Computed values

clean Si-Co-Si trilayer-terminated CoSi$_{2}$(111), surface Co atom (bonded to H and 7 Si; 0.5 Å below the adsorbate-free surface's top heavy atom) beside reacted SiH3(NEt2) (split into C4H12NSi (on Co and Si) and H (on Co and Si)), adsorbed at an areal density of 0.91/nm² / RPBE ΔSCF on r²SCAN+rVV10 geometries (remark: its lab check passed, but had no case like this; its calibration, in a metal, may not carry over; other products may be lower) / binding energy of the Co 2p3/2 photoemission line (zero at the Fermi level, calibrated using one measured line) 778.51 eV
Co(0001) (clean surface), surface Co atom (bonded to 9 Co, and to O of the adsorbate; level with the adsorbate-free surface's top heavy atom; one of 3 alike) beside the adsorbed product of the step MoOCl4 → MoOCl3* + Cl*, adsorbed at an areal density of 1.19/nm² / PBEsol ΔSCF on r²SCAN+rVV10 geometries (remark: its lab check passed, but had no case like this; its calibration, in a metal, may not carry over; the product may have lower forms; about the mean of a spin-split line) / binding energy of the Co 2p3/2 photoemission line (zero at the Fermi level, calibrated using one measured line) 778.24 eV